Computed values

Formula & Symmetry & System & Method & Remark & Density of states within about 0.4 eV of the Fermi energy [states/eV per atom] \\
\hline
tetragonal SrBiNO$_2$ & I4/mcm, #140 & - & r²SCAN & doubtful & 0.302 \\
orthorhombic ZrPbTe$_4$ & Cmc2$_1$, #36 & cell parameters taken from ZrGeTe$_4$ & optB88-vdW & - & 0.239 \\